At the HISS level, Ca2AgAuPb4 (P-4m2) (remark: doubtful: it includes the strain energy of another functional's geometry) shows an energy of mixing from CaAgPb2 and CaAuPb2 in the P4/nmm structure of -5.025 meV/atom.